Computed values

- a Si dangling bond (backed by three C) near the interface of Al2O3 on 4H-SiC(0001), 0.8 Å into the 4H-SiC from interface 1, the Si face, (0001), of 4H-SiC against Al2O3, total charge 0, reaction: Si• + HF → Si-F + H: HSE06 (remark: one path at one site in one model; not checked against measurements) initial-state energy relative to the isolated neutral dangling bond and gas-phase HF -0.26 eV, formation energy of the final state from the neutral dangling bond and gas-phase HF -0.04 eV, reaction energy from isolated reactants to isolated products -0.59 eV
- zinc-blende-type AlN alloyed with Ca and Ta at cation fractions of 33.3% and 16.7%, respectively, zero stress, one Al24Ca16Ta8N48 special quasirandom structure (SQS): PBEsol (remark: not checked against measurements) unit-cell dimension a 4.722 angstrom
- Mo(PF2)(PF3)(ads) → Mo(PF3)(ads) + PF2(ads) on Mo(110): optB88-vdW//rev-vdW-DF2 (remark: this method puts whole depositions too far uphill) surface reaction energy ΔE, each adsorbate in its own cell 0.03 eV
- m-HfO2(001) between two Ti3AlC(001) contacts, Al atom (bonded to 8 Ti at 2.69 to 2.86 Å and 1 Hf at 3.00 Å; in the electrode's outer plane) in a stack: LAK ΔSCF on r2SCAN geometries (remark: atoms' shifts narrowly missed their lab check; one small model of the interface; the stack's own moments are left out; the frozen core made Al's shifts 12% off in test molecules) EB(Al 2p) − mean EB(Al 2p, electrode interior) -0.56 eV